{"formula": "CdAlSiAs3", "sg": "I-42d", "case": "light: lamp, lifetime: 1, gap: HSE06, bands: semilocal", "xc": "AMSET (on r2SCAN's bands)", "electron mobility (μe) of the cell's absorber [cm²/(V s)]": 2160.9, "μp in the cell [cm²/(V s)]": 301.9}
{"formula": "InGaN2", "sg": "Pna21", "case": "light: sun, lifetime: 1, gap: HSE06, bands: semilocal", "xc": "AMSET (on r2SCAN's bands)", "electron mobility (μe) of the cell's absorber [cm²/(V s)]": 2453.7, "μp in the cell [cm²/(V s)]": 45.6}
{"formula": "CdGeN2 (cadmium germanium nitride)", "sg": "Pna2_1", "case": "light: 520, lifetime: 1, gap: HSE06, bands: semilocal", "xc": "AMSET (on r2SCAN's bands)", "electron mobility (μe) of the cell's absorber [cm²/(V s)]": 792.9, "μp in the cell [cm²/(V s)]": 21.3}
{"formula": "ordered In0.375Al0.625As", "sg": "C2", "xc": "AMSET (on r2SCAN's bands)", "electron mobility (μe) of the cell's absorber [cm²/(V s)]": 1854.7, "μp in the cell [cm²/(V s)]": 139.0}